Simulation summary

BEEF-vdW run on Ga3 In4 Sr1 (P4/mmm), neutral strontium vacancy (V_Sr), 32-site supercell, all Δμ = 0 relative to the elemental phases (remark: doubtful: it includes the strain energy of another functional's geometry) finished: defect formation energy = 1.67 eV
DFT-LDA run on Al1 Mg6 Zn1 (P-6m2), neutral aluminum on the zinc site (Al_Zn), 48-site supercell, all Δμ = 0 relative to the elemental phases finished: defect formation energy = 0.16 eV
HSE06+D3(BJ) run on Pt3 S1 Se7 Ti1 (Cm), neutral platinum vacancy (V_Pt) (site 2 of 3), 24-site supercell, all Δμ = 0 relative to the elemental phases (remark: doubtful: it includes the strain energy of another functional's geometry) finished: defect formation energy = 3.58 eV
DFT-LDA run on Pt9 Sn1 Zn2 (P4/mmm), neutral carbon interstitial (C_i), 24-site supercell, all Δμ = 0 relative to the elemental phases (remark: doubtful: it includes the strain energy of another functional's geometry) finished: defect formation energy = 2.05 eV